DFT results

Calculations on an O atom (neighbours Ga at 1.89 Å (which has 5 O), Ga at 1.98 Å (5 O), In at 2.12 Å (5 O)) in a-In-Ga-O (cation ratio In:Ga = 2:1) (quenched structure 6, no defects) with r2SCAN (remark: not checked against measurements; a learned potential made the glass) yield an O 1s binding energy shift in the initial-state approximation, relative to the O mean in the pristine film of -0.16 eV.